DFT results

crystal	symmetry	system	theory	remark	result
TiSn3S2Se6	-	Te substituting for S (next to 2 Sn and 1 Ti) in a sheet, 25% Te	HSE06	doubtful	EA 5.58 eV
InGa2Sb3	No. 36	-	HISS+SOC	-	theoretical electronic band gap 0.50 eV
Hf2NbCr2N5	No. 160	B_N defect (next to 3 Hf and 3 Nb), 1 in 20	PBEsol+DMFT	-	highest long-lived on-site d-electron moment in the paramagnetic (PM) phase 2.739 Bohr magnetons; largest instantaneous d-shell moment m_inst 2.994 Bohr magnetons
In5N2PAs2 (100)	No. 44	3.9 Å film	HSE06	-	theoretical smallest valence-to-conduction band gap at the same k-point 2.400 eV
SiSn	No. 82	-	r2SCAN	-	lattice parameter along the a axis 9.465 Å; cell parameter along the c axis 5.999 Å
GdRu2B2 (010)	No. 70	8.9 Å film	PBEsol	-	mean nearest-neighbor separation 2.151 Å; film thickness measured between the outermost atomic centers 7.294 Å; shortest interatomic contact 1.976 Å
GaNbO4	No. 109	Nb_Ga^{0} defect, 36-atom cell, from the pure elements	HSE06	-	formation energy -1.51 eV
YZr2Ni9	No. 123	V_Y^{0} defect, 48-atom cell	HLE17	-	net magnetic moment of the simulation cell (spin only) 0.001 Bohr magnetons; largest local magnetic moment (spin contribution) 0.000 Bohr magnetons
RbYTlInI6	No. 146	-	MS-PBEl	-	mean atomic volume 52.0 Å^3/atom
InGaTe3 (001)	No. 14	11.0 Å film	HSEsol+SOC	-	IP 5.43 eV
Ag4CuAl3 (110)	No. 10	4.9 Å film	HSEsol	-	theoretical electronic band gap 0.00 eV
TiSi5C6	R3	neutral C-on-Si antisite (site 1 of 3), 48-atom cell	SG4	-	theoretical widest band gap in the vicinity of the Fermi level 1.497 eV; theoretical HOMO-LUMO gap 1.497 eV
PdAu3Al (001)	No. 12	18.4 Å film	r2SCAN	-	vacuum work function 4.58 eV
Bi4Sb2S2Te7	No. 1	-	rVV10	-	mean atomic volume 33.5 Å^3/atom
SnGeO4	No. 47	Sb_Sn defect (site 2 of 2), 1 in 6	LDA	doubtful: it includes the strain energy of another functional's geometry	energy of substitution 2.33 eV
Mg2Sc2Ir4B	I4/mmm	(101) surface, 4.7 Å film	SevenNet-0 (machine-learned potential)	-	surface energy σ 1.38 J m-2